crystal & case & theory & remark & result \\
\hline
Si(100)-(2×1), with one H on each dimer atom & reaction Si-H* + SiH3(NSi2H6) → Si-SiH3* + disilazane (ligand exchange on a hydrogen-ended surface), 1.18 nm² cell & RPBE//r²SCAN+rVV10 & not checked against measurements & activation energy E$_a$ measured from the adsorbed state 1.68 eV; energy of the transition state with respect to the infinitely separated reactants 2.03 eV; reverse activation energy relative to the adsorbed products 1.57 eV; overall activation energy (maximum energy increase from any state to any later state, including desorption) 2.03 eV \\
regular-density glassy SiO$_2$ (structure created by bond switching) & reaction Si-O + NH3 → Si-NH2 + H-O of one molecule with one Si-O bond, at one 1.63 Å bond picked for a low transition state, with the attacked Si bonded to 4 O, and the leaving O to 2 Si at an angle of 133° to the bond & rev-vdW-DF2 on r²SCAN+rVV10 geometries & barely checked against measurements; the glass is a bond-switching model; other bonds change too; probably about 0.2 eV too low, to judge by coupled cluster on molecules; includes the molecule's move from another atom, where it may react more easily & ΔE‡ relative to the molecule's lowest minimum beside the bond 1.16 eV \\